Calculated properties

Within rev-vdW-DF2, the surface reaction OC(O)CFO_ads → CFC(O)O_ads + O_ads on single-crystal Ir(100) is found to have a stretched C-O bond length in the TS geometry (bond breaking) of 1.94 Å, a ν_imag of the transition state (magnitude, slab frozen) of 362 cm-1, a Q_ads^TS (Bader, net) of -1.16 e and an E_ZPE(TS) − E_ZPE(IS) of -0.08 eV.